First-principles data

| Crystal | Space group | Method | Result |
|---|---|---|---|
| hexagonal K2CrF6 | - | r²SCAN+U | average atomic basin volume of potassium from Bader analysis 18.4 Å3; average atomic basin volume of chromium from Bader analysis 6.3 Å3; average atomic basin volume of fluorine from Bader analysis 14.5 Å3 |
| MgZrCo2 | P4/mmm | r2SCAN meta-GGA | 400–700 nm absorption cross section per volume of a sphere in water in the small-particle limit 13 μm²/μm³; 700–1350 nm absorption cross section per volume of a sphere in water in the small-particle limit 3.5 μm²/μm³ |
| Sc6Sb5Se | C2/m | r2SCAN meta-GGA | closest Sc–Se contact distance 2.85 Å; closest Sc–Sb contact distance 2.91 Å |
| FePd12Bi3 | P4/mmm | r2SCAN meta-GGA | local magnetic moment on Fe 3.59 Bohr magnetons |